Computed values

free-standing (111) slab of polar orthorhombic (Pca21) Hf0.5Zr0.5O2 with 10 cation layers, spontaneous polarization along c, Hf/Zr/Hf/Zr plane sequence, bare slab by PBEsol on r²SCAN+rVV10 geometries (remark: not checked against measurements) => ΔE_bulk of the parent phase relative to the m-phase (P21/c) 55.2 meV per cation, vacuum level difference between the polar faces (positive minus negative) -3.60 eV